First-principles data

DFT-r2SCAN gives N at the Σ3 (112)[1-10] symmetric tilt grain boundary (coherent twin) in bcc Mo (interstitial, 8.22 solute atoms per nm²) a minimum N-Mo internuclear distance of 2.06 Å, a Bader partial charge on the N solute of -1.53 e and an expansion normal to the boundary relative to the clean boundary of 0.45 Å.